DFT results

Within optB88-vdW, Mg_Zn (next to 5 Pt and 1 Zn) in Pt3Zn3Ge2 (Pm) (x_Mg = 8.33%) is found to have a mean density of states in a window of roughly ±0.4 eV centred on EF of 0.319 states/eV per atom. Within PBE, a (11-20) slab of Sn2SiC (R3m) (7.7-Å-thick slab) is found to have a mean density of states in a window of roughly ±0.2 eV centred on EF of 0.328 states/eV per atom. Sc2AsPO8 (I-4m2) was studied in optB88-vdW, where its orientationally averaged effective hole mass (harmonic average) equals 2.774 m0, its polycrystalline shear modulus in the Voigt-Reuss-Hill approximation equals 72.52 GPa, its isotropic Young's modulus in the Voigt–Reuss–Hill (VRH) scheme equals 188.6 GPa, its maximum zone-centre vibrational frequency of the computational cell equals 998.5 cm-1, its E_mix (ref. ScPO4 and ScAsO4, both I41/amd) equals 8.356 meV per atom and its Poisson's ratio (Voigt–Reuss–Hill average) equals 0.300. Within r2SCAN, ThRu3B2 (P6/mmm) is found to have a unit cell dimension a of 5.517 Å, a cell parameter along the c axis of 3.074 Å, a ρ of 11.41 g/cm3, an average nearest-neighbor distance ⟨dNN⟩ of 2.357 Å and an average distance d_avg from Th to the 20 nearest atoms of 3.157 Å. When it is measured, a = 5.528 Å (hexagonal CeCo3B2 type). A (11-20) slab of Li5NCl2 (R-3m) (3.6-Å-thick slab) was studied in r2SCAN+D3(BJ), where its specific surface energy equals 0.56 J m⁻². Within PBE+D3(BJ), PdTiMoSe6 (Cm) is found to have a mean density of states in a window of roughly ±0.2 eV centred on EF of 0.252 states/eV per atom. Ti_Zr^{×} in Sr2ZrTiO6 (I4/m) (supercell of 40 atoms) was studied in optB88-vdW, where its calculated width of the largest electronic gap close to EF equals 2.403 eV and its calculated E_LUMO − E_HOMO equals 2.403 eV. zinc-blende SiGe (F-43m) was studied in PBE, where its average volume per atom equals 22.1 Å3/atom.